B2 SrCd, (210) surface plane by DFT (r2SCAN) => surface formation energy 0.67 J m⁻²
LaAgZnAs2 (space group P3m1), (10-12) surface by r2SCAN+rVV10 => surface formation energy 0.75 J m⁻²
Fe₃Pt (space group P6₃/mmc, No. 194), (101̄3) surface plane by DFT (r2SCAN) (remark: perhaps lowered by a distortion) => surface formation energy 1.92 J m⁻²
Sc4PtGe3 (space group Pmm2), (112) surface by DFT (r2SCAN) => surface formation energy 1.27 J m⁻²
Si₂BP (space group I4̄2d, No. 122), (001) surface plane by r2SCAN+rVV10 => surface formation energy 1.92 J m⁻²
Pd5B (space group P21/c), (10-2) surface by DFT (r2SCAN) => surface formation energy 1.68 J m⁻²
Zn₃MnSe₄ (space group P4̄3m, No. 215), (110) surface plane by r2SCAN+rVV10 => surface formation energy 0.58 J m⁻²
BaAgIn6 (space group P4/mmm), (111) surface by DFT (r2SCAN) => surface formation energy 0.58 J m⁻²